Simulation summary

Compound, Space group, Method, Remark, Formation energy [eV per atom]
ScTa2Ru, Immm, DFT-LDA, doubtful: it includes the strain energy of another functional's geometry, -0.24